tetragonal W$_{5}$Si$_{3}$ (pentatungsten trisilicide) (I4/mcm), 0.2 at% Si above stoichiometry by RPBE + dilute-defect thermodynamics (remark: the same calculation in r2SCAN missed its lab check on diffusion in compounds; a lower path may exist) => Arrhenius activation energy of D$_{c}$ for the Si antisite-vacancy pair at 300 °C, including defect formation and migration 3.96 eV, Arrhenius activation energy of D$_{c}$ for the W antisite-vacancy pair at 300 °C, including defect formation and migration 5.72 eV, c-axis effective activation energy for diffusion mediated by W interstitials at 300 °C, E$_{f}$ + E$_{m}$ 7.29 eV